First-principles data

r2SCAN+rVV10 gives BF<sub>3</sub> on partially silylated alpha-cristobalite SiO<sub>2</sub>(101) with 2.4 OSiMe3 and 2.4 OH per nm² (0.61 intact molecules per nm²) (remark: not checked against measurements; distant slab atoms move, so it may depend on the cell's size; one of several forms of this termination) an adsorption energy (negative if bound) of -0.64 eV.

ωB97M-V//r2SCAN+rVV10 predicts that Cl<sub>2</sub> adsorbed on H-terminated Si(111), with one H on each top Si atom (0.87 intact molecules per nm²) (remark: not checked against measurements; at best metastable, as a reacted form is lower in r2SCAN+rVV10) has an adsorption energy (negative if bound) of -0.14 eV.

RPBE-D3//r2SCAN+rVV10 gives HfCl4 adsorbed on amorphous Al2O3 with 7.2 F per nm² (coverage 0.90 per nm², intact) (remark: not checked against measurements; one small patch, and a learned potential made the glass; the surface is metastable, as it has a lower form; at best metastable, as a reacted form is lower in r2SCAN+rVV10) an adsorption energy (negative if bound) of -0.85 eV.

RPBE-D3//r2SCAN+rVV10 predicts that H<sub>2</sub>S adsorbed on aminated monoclinic HfO<sub>2</sub> (001) with surface densities of 3.8 bridging NH<sub>2</sub> and 3.8 bridging OH per nm² (0.95 intact molecules per nm²) (remark: not checked against measurements; the surface is metastable, as it has a lower form) has an adsorption energy (negative if bound) of -0.39 eV.